Calculations on Mn₂CoAl (F-43m, no. 216) ((110) plane strained biaxially by +1.5%) with DFT-r2SCAN yield an elastic strain energy of 5.218 meV atom⁻¹ and a mean in-plane normal stress in the tension-positive convention of 4.214 GPa.
With PET-MAD-S 1.6 (machine-learned potential), we obtain for zirconium dialuminide (P6/mmm, no. 191) (-3% [1-100] uniaxial strain) an elastic strain energy of 8.576 meV atom⁻¹ and a uniaxial stress (+ tensile, − compressive) of -5.339 GPa.
Calculations on Cu2HgGeS2Te2 (Fmm2) (-1.6% biaxial strain in the (010) plane) with PET-OMat-S (machine-learned potential) yield an elastic strain energy of 4.054 meV atom⁻¹ and a mean in-plane normal stress in the tension-positive convention of -1.624 GPa.
Calculations on RbLi₂YCl₆ (R-3, no. 148) (applied [0001]–[1-100] shear of +1.8%) with DFT-PBEsol yield an elastic strain energy of 0.156 meV atom⁻¹ and a shearing stress of 0.098 GPa.
Calculations on ordered Hf₀.₈Ti₀.₂S₁.₂Se₀.₈ (P3m1, no. 156) (+0.5% [1-100] uniaxial strain) with r2SCAN+D3(BJ) yield an elastic strain energy of 0.237 meV atom⁻¹ and a uniaxial stress (+ tensile, − compressive) of 0.654 GPa.
With DFT (LDA), we obtain for Mg₂Sc₂Ni (I4/mmm, no. 139) ((001) plane strained biaxially by -2%) (remark: doubtful) an elastic strain energy of 3.955 meV atom⁻¹.
Calculations on La₃SnO (Pm-3m, no. 221) ((001) plane strained biaxially by -1.6%) with SevenNet-0 (machine-learned potential) yield an elastic strain energy of 3.691 meV atom⁻¹ and a mean in-plane normal stress in the tension-positive convention of -1.490 GPa.
With DFT (LDA), we obtain for ordered NaSn₀.₅Ge₀.₅Cl₃ (R3, no. 146) (-1% [1-100] uniaxial strain) an elastic strain energy of 0.041 meV atom⁻¹ and a uniaxial stress (+ tensile, − compressive) of -0.058 GPa.
With GFN1-xTB (tight binding), we obtain for WSSe (P-3m1, no. 164) (ε_biax = -2.4% in the (0001) plane, all other strains zero) an elastic strain energy of 15.20 meV atom⁻¹ and a mean in-plane normal stress in the tension-positive convention of -5.936 GPa.
With PET-OMAD-S (machine-learned potential), we obtain for ordered In₀.₅Ga₀.₅P₀.₅As₀.₅ (P3m1, no. 156) ((10-10) plane strained biaxially by +0.8%) an elastic strain energy of 1.169 meV atom⁻¹ and a mean in-plane normal stress in the tension-positive convention of 0.963 GPa.
With PBEsol+SOC, we obtain for ordered MgSe₀.₂Te₀.₈ (I-4m2, no. 119) ((001) plane strained biaxially by -3%) an elastic strain energy of 6.539 meV atom⁻¹ and a mean in-plane normal stress in the tension-positive convention of -1.137 GPa.
Calculations on tetrataenite (NiFe) (+3% [100] uniaxial strain, lateral dimensions fixed) with DFT-PBEsol (remark: doubtful) yield an elastic strain energy of 11.12 meV atom⁻¹.
With DFT-PBEsol, we obtain for Cs₃Au₂I (Immm, no. 71) (-1% [001] uniaxial strain) an elastic strain energy of 0.111 meV atom⁻¹ and a uniaxial stress (+ tensile, − compressive) of -0.072 GPa.
With DFT-r2SCAN, we obtain for BeHgZn₂S₄ (R3m, no. 160) (+0.75% [1-100] uniaxial strain) an elastic strain energy of 0.269 meV atom⁻¹ and a uniaxial stress (+ tensile, − compressive) of 0.583 GPa.
Calculations on half-Heusler TaIrGe ((110) plane strained biaxially by -2%) with DFT-PBEsol yield an elastic strain energy of 16.45 meV atom⁻¹ and a mean in-plane normal stress in the tension-positive convention of -7.730 GPa.
Calculations on magnesium sulfate (I-4, no. 82) (+0.5% [001] uniaxial strain) with DFT-PBEsol yield an elastic strain energy of 0.001 meV atom⁻¹ and a uniaxial stress (+ tensile, − compressive) of 0.079 GPa.
With PET-OMat-S (machine-learned potential), we obtain for MgTaCo₂ (P4/mmm, no. 123) ((001) plane strained biaxially by +0.8%) an elastic strain energy of 1.021 meV atom⁻¹ and a mean in-plane normal stress in the tension-positive convention of 1.421 GPa.
Calculations on B2 cobalt aluminide ((111) plane strained biaxially by +3%) with EAM (force field) yield an elastic strain energy of 15.69 meV atom⁻¹ and a mean in-plane normal stress in the tension-positive convention of 5.829 GPa.
With bond-order (force field), we obtain for hexagonal zinc telluride (P6₃mc, no. 186) ((11-20) plane strained biaxially by +1%) an elastic strain energy of 1.534 meV atom⁻¹ and a mean in-plane normal stress in the tension-positive convention of 0.885 GPa.
With DFT-PBEsol, we obtain for ordered In₀.₆Al₀.₄P₀.₂Sb₀.₈ (R3m, no. 160) ((0001) plane strained biaxially by +1%) an elastic strain energy of 1.941 meV atom⁻¹ and a mean in-plane normal stress in the tension-positive convention of 1.008 GPa.
Calculations on thorium nitride bromide (P4/nmm, no. 129) ((001) plane strained biaxially by -1.5%) with r2SCAN+D3(BJ) yield an elastic strain energy of 4.125 meV atom⁻¹ and a mean in-plane normal stress in the tension-positive convention of -2.027 GPa.
With DFT (LDA), we obtain for RhAl₃S₆ (R-3, no. 148) (+1.6% [0001] uniaxial strain) an elastic strain energy of 1.309 meV atom⁻¹ and a uniaxial stress (+ tensile, − compressive) of 1.580 GPa.
Calculations on AgAuAl₂O₄ (P-6m2, no. 187) (+3% [0001] uniaxial strain) with DFT-r2SCAN yield an elastic strain energy of 13.61 meV atom⁻¹ and a uniaxial stress (+ tensile, − compressive) of 12.98 GPa.
With rigid-ion Morse (force field), we obtain for tetragonal rutile tin dioxide ((100) plane strained biaxially by -0.75%) an elastic strain energy of 1.377 meV atom⁻¹ and a mean in-plane normal stress in the tension-positive convention of -2.477 GPa.